formula	symmetry	case	functional	remark	result
Rh₂ZnB	Cmcm	(110) surface plane, 5.6 Å film	HSE	doubtful: it includes the strain energy of another functional's geometry	surface formation energy 2.07 J m-2
Sc4SnC2Se	P-6m2	-	GGA-PBEsol	-	volume 16.9 A^3/atom